Task: estimate the vdW-DF-cx result for SrPbMo2O8 (space group #82) (remark: doubtful: it includes the strain energy of another functional's geometry).
Answer: ΔE_mix vs. I41/a PbMoO4 and I41/a SrMoO4 -0.315 meV per atom